{"compound": "180° domain wall parallel to (31-40) in CdSe (wurtzite, P6_3mc)", "system": "at +3% biaxial strain transverse to the polar axis, IDB* domain wall, kink-to-kink distance 3½ cells, step carried by the kinks already present", "method": "HSE06 on r2SCAN+rVV10 geometries", "remark": "not checked against measurements", "domain wall energy density [mJ/m²]": 74.4, "Peierls barrier of the domain wall per unit area [mJ/m²]": 34.8}
{"compound": "(010) 180° domain wall in orthorhombic Pca21 Hf0.5Zr0.5O2", "system": "with the tetragonal pattern reversed and the polar layers shifted by half a cell, cations ordered in planes that alternate along c, at -1% biaxial strain across the polar axis", "method": "r2SCAN+rVV10", "remark": "not checked against measurements", "domain wall energy density [mJ/m²]": 275.1, "barrier for the whole wall to move one step, with oxygen staying in its cation tetrahedron [mJ/m²]": 489.3, "0 K critical field Ec for uniform domain wall translation without oxygen leaving its cation tetrahedron [MV/cm]": 43, "change in polarization across the wall, with oxygen staying in its cation tetrahedron [μC/cm²]": 114.2, "expansion normal to the domain wall [pm]": 5}
{"compound": "the 180° domain wall on (11-20) in wurtzite AlN", "system": "the armchair inversion boundary, at -1% biaxial strain across the polar axis", "method": "LDA on r2SCAN+rVV10 geometries", "remark": "not checked against measurements", "domain wall energy density [mJ/m²]": 327, "Peierls barrier of the domain wall per unit area [mJ/m²]": 327.6}
{"compound": "the 180° domain wall on (10-10) in wurtzite Al0.583Lu0.417N", "system": "the zigzag inversion boundary IDB*, one random arrangement of 216 sites", "method": "LDA on r2SCAN+rVV10 geometries", "remark": "not checked against measurements", "domain wall energy density [mJ/m²]": 163, "average barrier to domain-wall displacement by one step with the wall constrained to stay planar [mJ/m²]": 268}
{"compound": "the 180° domain wall on (010) in polar orthorhombic (Pca21) ZrO2", "system": "with the tetragonal pattern reversed and the polar layers in register, which is locally Pbca, strained across the polar axis by 0% along a and -3% along b", "method": "GGA-PBEsol", "remark": "not checked against measurements", "domain wall energy density [mJ/m²]": -54.1, "energy barrier for rigid translation of the entire wall by one step, O crossing the cation plane [mJ/m²]": 135.8, "change in polarisation across the wall, with O crossing the cation plane [μC/cm²]": 127.3}
{"compound": "180° domain wall parallel to (10-10) in Al0.750Sc0.250N (wurtzite, P6_3mc)", "system": "zigzag inversion domain boundary (IDB*), single random configuration of 216 sites", "method": "PBEsol on r2SCAN+rVV10 geometries", "remark": "not checked against measurements", "domain wall energy density [mJ/m²]": 157, "average barrier to domain-wall displacement by one step with the wall constrained to stay planar [mJ/m²]": 347}
{"compound": "180° domain wall parallel to (11-20) in Al0.958La0.042N (wurtzite, P6_3mc)", "system": "a-plane (armchair) inversion domain boundary, one random occupation of 240 lattice sites", "method": "HSE06 on r2SCAN+rVV10 geometries", "remark": "not checked against measurements", "domain wall energy density [mJ/m²]": 258, "average barrier to domain-wall displacement by one step with the wall constrained to stay planar [mJ/m²]": 282}
{"compound": "the 180° domain wall on (10-10) in wurtzite Al0.917B0.083N", "system": "the zigzag inversion boundary IDB*, one random arrangement of 216 sites", "method": "HSE06 on r2SCAN+rVV10 geometries", "remark": "not checked against measurements", "domain wall energy density [mJ/m²]": 234, "average barrier to domain-wall displacement by one step with the wall constrained to stay planar [mJ/m²]": 507}
{"compound": "180° domain wall parallel to (11-20) in ZnO (wurtzite, P6_3mc)", "system": "armchair 180° wall, a-lattice strained biaxially by +2%, ⊥ Ps", "method": "r²SCAN", "remark": "not checked against measurements", "domain wall energy density [mJ/m²]": 165.8, "Peierls barrier of the domain wall per unit area [mJ/m²]": 98.7, "change in polarization across the domain wall [μC/cm²]": 152.3}
{"compound": "(100) 180° domain wall in orthorhombic Pca21 HfO2", "system": "with the tetragonal pattern reversed and the polar layers in register, strained across the polar axis by +3% along a and 0% along b", "method": "GGA-PBEsol", "remark": "not checked against measurements", "domain wall energy density [mJ/m²]": 317.6, "energy barrier for rigid translation of the entire wall by one step, O crossing the cation plane [mJ/m²]": 29.8, "change in polarisation across the wall, with O crossing the cation plane [μC/cm²]": 142.2}
{"compound": "the 180° domain wall on (11-20) in wurtzite AgI", "system": "the armchair inversion boundary", "method": "r²SCAN", "remark": "not checked against measurements", "domain wall energy density [mJ/m²]": 26.4, "Peierls barrier of the domain wall per unit area [mJ/m²]": 33.4, "change in polarization across the domain wall [μC/cm²]": 42.5}
{"compound": "the 180° domain wall on (11-20) in wurtzite GaP", "system": "the armchair inversion boundary, at -3% biaxial strain across the polar axis", "method": "r²SCAN", "remark": "not checked against measurements", "domain wall energy density [mJ/m²]": 356.5, "Peierls barrier of the domain wall per unit area [mJ/m²]": 344.3, "change in polarization across the domain wall [μC/cm²]": 199.8}
{"compound": "180° domain wall on (10-10) in R3c LiNbO3", "system": "X wall, -1% biaxial strain perpendicular to the polar axis", "method": "r²SCAN", "remark": "not checked against measurements", "domain wall energy density [mJ/m²]": 203.1, "Peierls barrier of the domain wall per unit area [mJ/m²]": 25.4, "change in polarization across the domain wall [μC/cm²]": 170.5}
{"compound": "(010) 180° domain wall in orthorhombic Pca21 Hf0.125Zr0.875O2", "system": "opposite tetragonal pattern on the two sides, polar layers in registry, local Pbca structure, one random alloy configuration, 168-site supercell", "method": "HSE06 on r2SCAN+rVV10 geometries", "remark": "not checked against measurements", "domain wall energy density [mJ/m²]": 8, "mean barrier for the wall to move one step, held flat (with oxygen crossing the cation plane) [mJ/m²]": 247}
{"compound": "180° DW on (110) in tetragonal KNbO3", "system": "-3% biaxial strain, ⊥ Ps", "method": "HSE06 on r2SCAN+rVV10 geometries", "remark": "not checked against measurements", "domain wall energy density [mJ/m²]": 45.8}
{"compound": "the 180° domain wall on (110) in tetragonal PbTiO3", "system": "at -2% biaxial strain across the polar axis", "method": "GGA-PBEsol", "remark": "not checked against measurements", "domain wall energy density [mJ/m²]": 258, "Peierls barrier of the domain wall per unit area [mJ/m²]": 410.8, "change in polarization across the domain wall [μC/cm²]": 240.1}
{"compound": "180° domain wall parallel to (10-10) in Al0.833Sc0.083Y0.083N (wurtzite, P6_3mc)", "system": "zigzag inversion domain boundary (IDB*), single random configuration of 216 sites", "method": "LDA on r2SCAN+rVV10 geometries", "remark": "not checked against measurements", "domain wall energy density [mJ/m²]": 197, "average barrier to domain-wall displacement by one step with the wall constrained to stay planar [mJ/m²]": 467}
{"compound": "the 180° domain wall on (11-20) in wurtzite Al0.417In0.583N", "system": "the armchair inversion boundary, one random arrangement of 240 sites", "method": "HSE06 on r2SCAN+rVV10 geometries", "remark": "not checked against measurements", "domain wall energy density [mJ/m²]": 273, "average barrier to domain-wall displacement by one step with the wall constrained to stay planar [mJ/m²]": 289}
{"compound": "the 180° domain wall on (10-10) in wurtzite GaN", "system": "the zigzag inversion boundary IDB*, at +2% biaxial strain across the polar axis", "method": "HSE06 on r2SCAN+rVV10 geometries", "remark": "not checked against measurements", "domain wall energy density [mJ/m²]": 276.6, "Peierls barrier of the domain wall per unit area [mJ/m²]": 475.9}
{"compound": "180° domain wall parallel to (10-10) in CuBr (wurtzite, P6_3mc)", "system": "IDB* (zigzag) inversion domain wall, biaxial strain -3% normal to the polar axis", "method": "r2SCAN+rVV10", "remark": "not checked against measurements; a lower form on the path isn't counted", "domain wall energy density [mJ/m²]": -70.3}
{"compound": "the 180° domain wall on (11-20) in wurtzite Zn0.917Mg0.083O", "system": "the armchair inversion boundary, one random arrangement of 240 sites", "method": "PBEsol on r2SCAN+rVV10 geometries", "remark": "not checked against measurements", "domain wall energy density [mJ/m²]": 186, "average barrier to domain-wall displacement by one step with the wall constrained to stay planar [mJ/m²]": 128}
{"compound": "the 180° domain wall on (31-40) in wurtzite MgSe", "system": "an IDB* with a kink every 3½ cells, whose step moves those kinks, at +3% biaxial strain across the polar axis", "method": "HSE06 on r2SCAN+rVV10 geometries", "remark": "not checked against measurements", "domain wall energy density [mJ/m²]": 58.2, "Peierls barrier of the domain wall per unit area [mJ/m²]": 32.0}
{"compound": "the 180° domain wall on (11-20) in wurtzite BeO", "system": "the armchair inversion boundary, at +4% biaxial strain across the polar axis", "method": "HSE06 on r2SCAN+rVV10 geometries", "remark": "not checked against measurements", "domain wall energy density [mJ/m²]": 196.8, "Peierls barrier of the domain wall per unit area [mJ/m²]": 250.0}
{"compound": "180° domain wall parallel to (21-30) in ZnS (wurtzite, P6_3mc)", "system": "at +2% biaxial strain transverse to the polar axis, IDB* domain wall, kink-to-kink distance 2½ cells, step carried by the kinks already present", "method": "r2SCAN+rVV10", "remark": "not checked against measurements", "domain wall energy density [mJ/m²]": 164.6, "Peierls barrier of the domain wall per unit area [mJ/m²]": 77.2, "field needed to eliminate the energy barrier to moving the whole wall at 0 K [MV/cm]": 20, "change in polarization across the domain wall [μC/cm²]": 122.0}